Simulation summary

Compound & System & Theory & Remark & log10[uptake rate on Ru(0001) / uptake rate on TiO2] at 150 °C & log10[uptake rate on Ru(0001) / uptake rate on TiO2] at 250 °C & log10[uptake rate on Ru(0001) / uptake rate on TiO2] at 350 °C \\
\hline
clean Ru(0001) compared with amorphous TiO2 with an OH density of 4.1 nm⁻² & initial uptake of tricarbonyl(trimethylenemethane)ruthenium after the inhibitor trimethoxy(propyl)silane (100 Pa; a full layer wherever it stays), precursor at 10 Pa & transition-state theory on r2SCAN+rVV10 (no better than guessing on published processes) & this method missed its lab check on sticking probabilities; first steps on ideal surfaces, not a film's selectivity; one patch of a glass that a learned potential made; this approach missed its lab check on selectivity; uptake on Ru(0001) may be too high; uptake on TiO2 may be too high & 11.8 & 9.5 & 7.9 \\